At the B3LYP-D4/C-PCM with no outer waters level, TiO(C$_3$H$_4$O$_3$)(OH)$_2$²⁻ (aq) (distorted trigonal bipyramidal, singlet, ligand bound by 1 alcohol O and 1 carboxyl O; ligand, in any protonation state: L-lactate) shows a Ti–O bond length to the ligand's alcohol group of 1.947 Å, a d(Ti–O_carboxyl) of 2.163 Å, a bond length R(Ti–O$_{oxo}$) of 1.690 Å, a length of the shortest Ti–OH bond of 1.924 Å and a Ti–OH bond length (max) of 1.947 Å.